Calculated properties

- Cs₂Mg₂KTlTe₄ (Cm, no. 8): r2SCAN (remark: doubtful: the cell and its end members may not have kept one structure) energy of mixing from CsMgTlTe2 and CsMgKTe2 in the C2/m structure 4.863 meV/atom